DFT results

When lutetium on the palladium site in L12 Cu3Pd (Pm-3m) (1/8 substitution) is calculated with optB88-vdW (remark: doubtful: it includes the strain energy of another functional's geometry), the substitution energy is 0.1 eV.